Simulation summary

In-Ga-Zn oxide (amorphous, 1:2:1 metal atomic ratio), O atom (bonded to 1 In, 2 Ga and 1 Zn; 3.65 Å from the defect) at interstitial H (charge +1; as a hydroxyl; nearest metals Ga at 2.5 Å, Ga at 2.5 Å, Zn at 2.9 Å, In at 3.0 Å and In at 3.9 Å)
functional: r2SCAN
remark: not checked against measurements; a learned potential made the glass; without the cell's charged background, about 0.2 eV higher per unit of positive charge; with the core hole its sign may differ
O 1s BE shift (initial state only) vs. mean O BE of the defect-free film: 0.08 eV
ΔE_B(O 1s, initial state) with respect to the same site in the defect-free cell: 0.18 eV

amorphous In-Ga-Zn oxide (In:Ga:Zn = 1:3:6), O atom (bonded to 1 Ga and 2 Zn; 3.05 Å from the defect) at interstitial H (charge +1; as a hydroxyl; nearest metals Zn at 2.4 Å, Zn at 2.4 Å, Zn at 2.5 Å, Ga at 2.6 Å and Zn at 2.6 Å)
functional: r2SCAN
remark: not checked against measurements; a learned potential made the glass; without the cell's charged background, about 0.2 eV higher per unit of positive charge; with the core hole its sign may differ
O 1s BE shift (initial state only) vs. mean O BE of the defect-free film: -0.23 eV
ΔE_B(O 1s, initial state) with respect to the same site in the defect-free cell: 0.15 eV

amorphous ternary oxide containing gallium and zinc in a mole ratio of 2 to 1, O atom (bonded to 2 Ga and 2 Zn; 2.92 Å from the defect) at an O vacancy holding one H (charge -1; as H on metal; the missing O was bonded to 3 Ga; nearest metals Ga at 1.7 Å, Ga at 1.8 Å, Ga at 2.2 Å, Zn at 2.9 Å and Ga at 3.1 Å)
functional: r2SCAN
remark: not checked against measurements; a learned potential made the glass; metals trap two of the electrons; without the cell's charged background, about 0.2 eV higher per unit of positive charge; with the core hole its sign may differ
O 1s BE shift (initial state only) vs. mean O BE of the defect-free film: -0.09 eV
ΔE_B(O 1s, initial state) with respect to the same site in the defect-free cell: 0.00 eV

amorphous ternary oxide containing indium and gallium in a mole ratio of 1 to 2, O atom (bonded to 1 In and 2 Ga; 2.66 Å from the defect) at an O vacancy (charge +2; the missing O was bonded to 3 Ga; nearest metals Ga at 1.8 Å, Ga at 2.1 Å, Ga at 2.8 Å, In at 3.1 Å and Ga at 3.5 Å)
functional: r2SCAN
remark: not checked against measurements; a learned potential made the glass; without the cell's charged background, about 0.2 eV higher per unit of positive charge; with the core hole its sign may differ
O 1s BE shift (initial state only) vs. mean O BE of the defect-free film: -0.43 eV
ΔE_B(O 1s, initial state) with respect to the same site in the defect-free cell: 0.43 eV

amorphous In-Ga oxide (In:Ga = 2:1), O atom (bonded to 4 In; 3.66 Å from the defect) at an O vacancy holding one H (charge +1; as H on metal; the missing O was bonded to 3 In and 1 Ga; nearest metals In at 2.2 Å, In at 2.2 Å, In at 2.2 Å, Ga at 2.3 Å and Ga at 4.0 Å)
functional: r2SCAN
remark: not checked against measurements; a learned potential made the glass; without the cell's charged background, about 0.2 eV higher per unit of positive charge; with the core hole its sign may differ
O 1s BE shift (initial state only) vs. mean O BE of the defect-free film: -0.14 eV
ΔE_B(O 1s, initial state) with respect to the same site in the defect-free cell: -0.04 eV

In-Ga-Zn oxide (amorphous, 2:3:1 metal atomic ratio), O atom (bonded to 2 In and 1 Ga; to 2 In and 2 Ga without the defect; 2.02 Å from the defect) at an O vacancy (charge 0; the missing O was bonded to 1 In, 1 Ga and 2 Zn; nearest metals Ga at 1.3 Å, Zn at 1.8 Å, Zn at 1.9 Å, In at 2.4 Å and In at 3.3 Å)
functional: r2SCAN
remark: not checked against measurements; a learned potential made the glass; with the core hole its sign may differ
O 1s BE shift (initial state only) vs. mean O BE of the defect-free film: 0.00 eV
ΔE_B(O 1s, initial state) with respect to the same site in the defect-free cell: -0.30 eV

amorphous ternary oxide containing indium and zinc in a mole ratio of 2 to 1, O atom (bonded to 3 In and 1 Zn; to 2 In and 1 Zn without the defect; 3.60 Å from the defect) at interstitial H (charge -1; as a hydroxyl; nearest metals Zn at 2.3 Å, In at 2.5 Å, In at 2.7 Å, In at 2.8 Å and In at 2.9 Å)
functional: r2SCAN
remark: not checked against measurements; a learned potential made the glass; it may ionize in a larger cell; metals trap two of the electrons, and in HSE06 such forms are almost never as stable as charge +1; without the cell's charged background, about 0.2 eV higher per unit of positive charge; with the core hole its sign may differ
O 1s BE shift (initial state only) vs. mean O BE of the defect-free film: -0.23 eV
ΔE_B(O 1s, initial state) with respect to the same site in the defect-free cell: -0.06 eV

amorphous ternary oxide containing gallium and zinc in a mole ratio of 1 to 5, O atom (bonded to 1 Ga and 3 Zn; 3.22 Å from the defect) at interstitial H (charge +1; as a hydroxyl; nearest metals Zn at 2.5 Å, Zn at 2.5 Å, Zn at 2.6 Å, Zn at 2.8 Å and Zn at 2.9 Å)
functional: r2SCAN
remark: not checked against measurements; a learned potential made the glass; includes a lasting rearrangement of the glass; without the cell's charged background, about 0.2 eV higher per unit of positive charge; with the core hole its sign may differ
O 1s BE shift (initial state only) vs. mean O BE of the defect-free film: 0.40 eV
ΔE_B(O 1s, initial state) with respect to the same site in the defect-free cell: -0.09 eV

In-Ga-Zn oxide (amorphous, 4:1:1 metal atomic ratio), O atom (neighbours Ga at 1.93 Å (which has 4 O), Ga at 2.08 Å (4 O), In at 2.13 Å (6 O), In at 2.21 Å (6 O); 2.58 Å from the defect) at interstitial H (charge -1; as H on metal; nearest metals Ga at 1.6 Å, In at 2.8 Å, In at 3.1 Å, In at 3.3 Å and Ga at 3.3 Å)
functional: r2SCAN
remark: not checked against measurements; a learned potential made the glass; usually not the lowest form at this charge; without the cell's charged background, about 0.2 eV higher per unit of positive charge; with the core hole its sign may differ
O 1s BE shift (initial state only) vs. mean O BE of the defect-free film: -0.20 eV
ΔE_B(O 1s, initial state) with respect to the same site in the defect-free cell: -0.77 eV

In-Ga-Zn oxide (amorphous, 3:1:1 metal atomic ratio), O atom (of a hydroxyl; neighbours Ga at 2.07 Å (which has 5 O), Ga at 2.23 Å (6 O), In at 2.26 Å (6 O); H at 0.984 Å; 0.98 Å from the defect) at interstitial H (charge -1; as a hydroxyl; nearest metals Ga at 2.5 Å, In at 2.7 Å, Ga at 2.7 Å, In at 2.9 Å and Ga at 3.1 Å)
functional: r2SCAN
remark: not checked against measurements; a learned potential made the glass; it may ionize in a larger cell; metals trap two of the electrons, and in HSE06 such forms are almost never as stable as charge +1; includes a lasting rearrangement of the glass; without the cell's charged background, about 0.2 eV higher per unit of positive charge; with the core hole its sign may differ
O 1s BE shift (initial state only) vs. mean O BE of the defect-free film: 0.64 eV
ΔE_B(O 1s, initial state) with respect to the same site in the defect-free cell: 0.38 eV

In-Ga-Zn oxide (amorphous, 2:1:3 metal atomic ratio), O atom (bonded to 1 In, 1 Ga and 1 Zn; 3.96 Å from the defect) at interstitial H (charge +1; as a hydroxyl; nearest metals Zn at 2.4 Å, Zn at 2.5 Å, Zn at 2.6 Å, Ga at 2.9 Å and Zn at 3.2 Å)
functional: r2SCAN
remark: not checked against measurements; a learned potential made the glass; includes a lasting rearrangement of the glass; without the cell's charged background, about 0.2 eV higher per unit of positive charge; with the core hole its sign may differ
O 1s BE shift (initial state only) vs. mean O BE of the defect-free film: 0.24 eV
ΔE_B(O 1s, initial state) with respect to the same site in the defect-free cell: 0.32 eV

amorphous ternary oxide containing gallium and zinc in a mole ratio of 5 to 1, O atom (bonded to 3 Ga; 3.62 Å from the defect) at interstitial H (charge -1; as a hydroxyl; nearest metals Ga at 2.5 Å, Ga at 2.5 Å, Ga at 2.5 Å, Zn at 2.6 Å and Ga at 3.2 Å)
functional: r2SCAN
remark: not checked against measurements; a learned potential made the glass; metals trap two of the electrons; without the cell's charged background, about 0.2 eV higher per unit of positive charge; with the core hole its sign may differ
O 1s BE shift (initial state only) vs. mean O BE of the defect-free film: 0.63 eV
ΔE_B(O 1s, initial state) with respect to the same site in the defect-free cell: -0.40 eV

In-Ga-Zn oxide (amorphous, 5:1:3 metal atomic ratio), O atom (bonded to 3 In; to 4 In without the defect; 1.81 Å from the defect) at an O vacancy (charge +2; the missing O was bonded to 2 In and 1 Ga; nearest metals In at 1.4 Å, In at 2.5 Å, Zn at 2.9 Å, Ga at 3.0 Å and Zn at 3.3 Å)
functional: r2SCAN
remark: not checked against measurements; a learned potential made the glass; includes a lasting rearrangement of the glass; without the cell's charged background, about 0.2 eV higher per unit of positive charge; with the core hole its sign may differ
O 1s BE shift (initial state only) vs. mean O BE of the defect-free film: -0.40 eV
ΔE_B(O 1s, initial state) with respect to the same site in the defect-free cell: -0.32 eV

In-Ga-Zn oxide (amorphous, 2:1:2 metal atomic ratio), O atom (bonded to 3 In and 1 Zn; 3.39 Å from the defect) at an O vacancy (charge 0; the missing O was bonded to 2 In and 1 Ga; nearest metals In at 1.5 Å, In at 2.0 Å, Ga at 2.1 Å, Ga at 3.2 Å and Zn at 3.4 Å)
functional: r2SCAN
remark: not checked against measurements; a learned potential made the glass; with the core hole its sign may differ
O 1s BE shift (initial state only) vs. mean O BE of the defect-free film: 0.01 eV
ΔE_B(O 1s, initial state) with respect to the same site in the defect-free cell: -0.12 eV

amorphous In-Ga oxide (In:Ga = 3:1), O atom (neighbours In at 2.08 Å (which has 6 O), In at 2.09 Å (6 O), In at 2.19 Å (6 O); 2.63 Å from the defect) at interstitial H (charge -1; as H on metal; nearest metals In at 1.8 Å, Ga at 2.1 Å, In at 2.7 Å, In at 2.9 Å and In at 3.3 Å)
functional: r2SCAN
remark: not checked against measurements; a learned potential made the glass; usually not the lowest form at this charge; without the cell's charged background, about 0.2 eV higher per unit of positive charge; with the core hole its sign may differ
O 1s BE shift (initial state only) vs. mean O BE of the defect-free film: -0.85 eV
ΔE_B(O 1s, initial state) with respect to the same site in the defect-free cell: -0.46 eV

In-Ga-Zn oxide (amorphous, 1:1:4 metal atomic ratio), O atom (bonded to 1 In, 1 Ga and 2 Zn; to 1 In, 1 Ga and 1 Zn without the defect; 2.76 Å from the defect) at an O vacancy holding two H (charge 0; as two H on metals; the missing O was bonded to 1 In, 1 Ga and 2 Zn; nearest metals Ga at 1.8 Å, Zn at 2.1 Å, In at 2.4 Å, Zn at 2.6 Å and Ga at 3.3 Å)
functional: r2SCAN
remark: not checked against measurements; a learned potential made the glass; with the core hole its sign may differ
O 1s BE shift (initial state only) vs. mean O BE of the defect-free film: -0.21 eV
ΔE_B(O 1s, initial state) with respect to the same site in the defect-free cell: -0.08 eV

amorphous ternary oxide containing indium and zinc in a mole ratio of 1 to 2, O atom (bonded to 1 In and 3 Zn; 3.38 Å from the defect) at interstitial H (charge -1; as a hydroxyl; nearest metals Zn at 2.2 Å, Zn at 2.4 Å, Zn at 2.5 Å, Zn at 2.5 Å and Zn at 2.6 Å)
functional: r2SCAN
remark: not checked against measurements; a learned potential made the glass; it may ionize in a larger cell; metals trap two of the electrons, and in HSE06 such forms are almost never as stable as charge +1; includes a lasting rearrangement of the glass; without the cell's charged background, about 0.2 eV higher per unit of positive charge; with the core hole its sign may differ
O 1s BE shift (initial state only) vs. mean O BE of the defect-free film: 0.23 eV
ΔE_B(O 1s, initial state) with respect to the same site in the defect-free cell: 0.27 eV

In-Ga-Zn oxide (amorphous, 10:1:1 metal atomic ratio), O atom (bonded to 2 In and 2 Zn; 3.84 Å from the defect) at interstitial H (charge -1; as a hydroxyl; nearest metals In at 2.7 Å, In at 2.8 Å, Zn at 2.9 Å, In at 3.2 Å and In at 3.3 Å)
functional: r2SCAN
remark: not checked against measurements; a learned potential made the glass; it may ionize in a larger cell; metals trap two of the electrons, and in HSE06 such forms are almost never as stable as charge +1; without the cell's charged background, about 0.2 eV higher per unit of positive charge; with the core hole its sign may differ
O 1s BE shift (initial state only) vs. mean O BE of the defect-free film: -0.36 eV
ΔE_B(O 1s, initial state) with respect to the same site in the defect-free cell: -0.10 eV

amorphous In-Zn oxide (In:Zn = 1:5), O atom (bonded to 4 Zn; 2.61 Å from the defect) at an O vacancy with one H 2.6 Å away (charge +1; as H on metal; the missing O was bonded to 1 In and 3 Zn; the metals nearest to the vacant site are Zn at 2.4 Å, Zn at 2.6 Å, Zn at 2.7 Å, In at 2.9 Å and Zn at 3.1 Å)
functional: r2SCAN
remark: not checked against measurements; a learned potential made the glass; includes a lasting rearrangement of the glass; without the cell's charged background, about 0.2 eV higher per unit of positive charge; with the core hole its sign may differ
O 1s BE shift (initial state only) vs. mean O BE of the defect-free film: 0.09 eV
ΔE_B(O 1s, initial state) with respect to the same site in the defect-free cell: 0.29 eV

amorphous Ga2O3, O atom (bonded to 4 Ga; to 3 Ga without the defect; 2.73 Å from the defect) at an O vacancy (charge 0; the missing O was bonded to 3 Ga; nearest metals Ga at 2.1 Å, Ga at 2.1 Å, Ga at 2.3 Å, Ga at 3.0 Å and Ga at 3.2 Å)
functional: r2SCAN
remark: not checked against measurements; a learned potential made the glass; with the core hole its sign may differ
O 1s BE shift (initial state only) vs. mean O BE of the defect-free film: 0.10 eV
ΔE_B(O 1s, initial state) with respect to the same site in the defect-free cell: 0.27 eV

amorphous InGaZnO4 cooled from the melt at 270 K/ps, O atom (bonded to 2 In, 1 Ga and 1 Zn; to 1 In, 1 Ga and 1 Zn without the defect; 3.67 Å from the defect) at an O vacancy with one H 3.5 Å away (charge -1; as H on metal; the missing O was bonded to 1 In and 3 Zn; the metals nearest to the vacant site are In at 1.6 Å, In at 1.8 Å, Zn at 2.0 Å, Zn at 3.6 Å and In at 3.9 Å)
functional: r2SCAN
remark: not checked against measurements; a learned potential made the glass; metals trap two of the electrons, and in HSE06 such forms are almost never as stable as charge +1; includes a lasting rearrangement of the glass; without the cell's charged background, about 0.2 eV higher per unit of positive charge; with the core hole its sign may differ
O 1s BE shift (initial state only) vs. mean O BE of the defect-free film: 0.55 eV
ΔE_B(O 1s, initial state) with respect to the same site in the defect-free cell: 0.52 eV

amorphous ternary oxide containing indium and zinc in a mole ratio of 1 to 1, interstitial H (charge +1)
functional: r2SCAN
remark: not checked against measurements; a learned potential made the glass; without the cell's charged background, about 0.2 eV higher per unit of positive charge; with the core hole its sign may differ; some sites aren't minima in HSE06; some sites include a lasting rearrangement of the glass
initial-state O 1s core-level shift (CLS) in binding energy versus the same atoms in the pristine host, averaged first over non-OH O within a 4 Å radius of the defect and then over 28 defect sites: 0.07 eV
initial-state O 1s ⟨E_B(with defect) − E_B(without defect)⟩ over the same non-OH O atoms within 4 Å of the defect (minimum of 28 sites): -0.03 eV
defect-induced change in the average initial-state 1s binding energy of the same non-hydroxyl oxygen atoms within 4 Å of the defect (maximum across 28 sites): 0.21 eV

amorphous ternary oxide containing gallium and zinc in a mole ratio of 1 to 1, O atom (bonded to 1 Ga and 2 Zn; 3.32 Å from the defect) at interstitial H (charge -1; as a hydroxyl; nearest metals Zn at 2.2 Å, Zn at 2.3 Å, Zn at 2.4 Å, Zn at 2.5 Å and Zn at 2.8 Å)
functional: r2SCAN
remark: not checked against measurements; a learned potential made the glass; metals trap two of the electrons; includes a lasting rearrangement of the glass; without the cell's charged background, about 0.2 eV higher per unit of positive charge; with the core hole its sign may differ
O 1s BE shift (initial state only) vs. mean O BE of the defect-free film: -0.37 eV
ΔE_B(O 1s, initial state) with respect to the same site in the defect-free cell: 0.01 eV

amorphous ternary oxide containing indium and gallium in a mole ratio of 1 to 5, O atom (bonded to 3 Ga; 2.97 Å from the defect) at an O vacancy (charge +2; the missing O was bonded to 1 In and 2 Ga; nearest metals Ga at 2.1 Å, In at 2.3 Å, Ga at 3.1 Å, Ga at 3.5 Å and In at 3.6 Å)
functional: r2SCAN
remark: not checked against measurements; a learned potential made the glass; without the cell's charged background, about 0.2 eV higher per unit of positive charge; with the core hole its sign may differ
O 1s BE shift (initial state only) vs. mean O BE of the defect-free film: 0.67 eV
ΔE_B(O 1s, initial state) with respect to the same site in the defect-free cell: 0.47 eV